First-principles data

crystal & symmetry & theory & states at Fermi level with spin-orbit coupling [per eV per atom] \\
\hline
Ba2 Cu1 Ir3 Sn4 & P-4m2 & r2SCAN meta-GGA & 0.69 \\
Sr5Al5Sn & P-6m2 & r2SCAN meta-GGA & 0.35 \\